Calculations on PtCd3Ag (space group Cm) with PBEsol yield a volume of 18 Å³ per atom.